First-principles data

the aqueous oxidation of the Si-Ge bond of SiH2F-GeH3 (a cluster model of SiGe) by peracetic acid, 3 further explicit waters, etchant at 1 mol/L, multistep oxidation by r2SCAN-D4/SMD//B3LYP-D4 (remark: this method missed its lab check; in ωB97M-V/SMD it lies below a neighboring minimum, so is no barrier from that side) => Gibbs free energy of the first transition state (Si-O bond formation and H transfer) relative to the separated reactants at 25 °C 24.9 kJ mol⁻¹
oxidation of the Ge–H bond in the SiGe cluster model Ge(SiH3)2(OH)–H by HO2⁻ in water, extra explicit H2O: 3, etchant: 1 mol/L, reaction type: multistep oxidation by LC-ωPBE-D3(BJ)/SMD//B3LYP-D4 (remark: this method missed its lab check; no saddle was found, so a constrained structure stands in for it) => Gibbs energy of activation Δ‡G for TS1 measured from the isolated reactants (formation of the Ge-O bond, 25 °C) 29.2 kJ mol⁻¹
aqueous cleavage of the Si-O bond of Si(CH2Cl)(OH)2-OSiH3 (a cluster model of a low-k film or a silane's monolayer) by water (helped by H3PO4), associative attack at 1 molar etchant, with 3 more water molecules included explicitly by ωB97M-V/C-PCM//B3LYP-D4 (remark: this method missed its lab check; in ωB97M-V/SMD it lies below a neighboring minimum, so is no barrier from that side) => Gibbs free energy of the first transition state (Si-O bond formation and H transfer) relative to the separated reactants at 25 °C 89.1 kJ mol⁻¹, ΔG(TS2, Si–O cleavage + H transfer) vs. separated reactants at 25 °C 91.0 kJ mol⁻¹
wet-etch step in which aqueous OH⁻ breaks the Ge-O bond of the GeO2 cluster model Ge(OH)F2-OGe(OH)3, associative attack at 1 molar etchant, with 3 more water molecules included explicitly by LC-ωPBE-D3(BJ)/SMD//B3LYP-D4 (remark: this method missed its lab check; in ωB97M-V/SMD it lies below a neighboring minimum, so is no barrier from that side) => Gibbs energy of activation Δ‡G for TS1 measured from the isolated reactants (formation of the Ge-O bond, 25 °C) -16.1 kJ mol⁻¹, free energy of the hydrogen-transfer transition state TS2 with respect to the isolated reactants at 25 °C -13.4 kJ mol⁻¹, Gibbs free energy of TS3 (2 H transfers) relative to the separated reactants at 25 °C -31.4 kJ mol⁻¹
the aqueous oxidation of the Si-P bond of SiH2(OH)-PH2 (a cluster model of phosphorus-doped silicon) by H2O2, 3 further explicit waters, etchant at 1 mol/L, multistep oxidation by LC-ωPBE-D3(BJ)/SMD//B3LYP-D4 (remark: this method missed its lab check; in ωB97M-V/SMD it lies below a neighboring minimum, so is no barrier from that side) => Gibbs free energy of the first transition state (Si-O bond formation and H transfer) relative to the separated reactants at 25 °C 74.5 kJ mol⁻¹
the aqueous cleavage of the Si-Ge bond of SiF3-GeH3 (a cluster model of SiGe) by F⁻, 3 further explicit waters, etchant at 1 mol/L, associative path by r2SCAN-D4/SMD//B3LYP-D4 (remark: this method missed its lab check; no saddle was found, so a constrained structure stands in for it; in ωB97M-V/SMD it lies below a neighboring minimum, so is no barrier from that side) => Gibbs energy of activation Δ‡G for TS1 measured from the isolated reactants (formation of the Si-F bond, 25 °C) 28.5 kJ mol⁻¹
aqueous cleavage of the Si-Si bond of Si(OH)-Si across the dimer of a nine-atom cage cut from Si(100) and capped with H (a cluster model of silicon) by HF, associative attack at 1 molar etchant, with 3 more water molecules included explicitly by r2SCAN-D4/SMD//B3LYP-D4 (remark: this method missed its lab check; in ωB97M-V/SMD it lies below a neighboring minimum, so is no barrier from that side) => free energy of TS1 with respect to the isolated reactants at 25 °C (Si–F formation with 2 H transfers) 44.1 kJ mol⁻¹
aqueous oxidation of the Si-Si bond of Si(OSiH3)(SiH3)2-SiH3 (a cluster model of silicon under its native oxide) by H2O2, extra explicit H2O: 3, etchant: 1 mol/L, reaction type: multistep oxidation by PBE0-D3(BJ)/SMD//B3LYP-D4 (remark: this method missed its lab check; in ωB97M-V/SMD it lies below a neighboring minimum, so is no barrier from that side) => free energy of TS1 with respect to the isolated reactants at 25 °C (Si–O formation with 2 H transfers) 81.0 kJ mol⁻¹